{"formula": "bare, unpassivated (-111) surface of the monoclinic polymorph of ZrO2", "case": "surface Zr atom (bonded to 6 O, and to O of the adsorbate; 1.4 Å below the adsorbate-free surface's top heavy atom; one of 3 alike) beside intact adsorbed dicobalt hexacarbonyl tert-butylacetylene, coverage 0.75 × 10¹⁴ cm⁻²", "xc": "r²SCAN ΔSCF on r²SCAN+rVV10 geometries", "remark": "its lab check passed, but had no case like this; at best metastable, as a reacted form is lower; less sure, as electrons probably drifted into a level that the hole pulls down; less sure for a transition metal in a compound", "core-level Zr 3d5/2 binding-energy shift (relative to the substrate's own line) [eV]": 0.05, "final-state (screening) part of the Zr 3d5/2 shift (relative to the substrate's own line) [eV]": 0.00}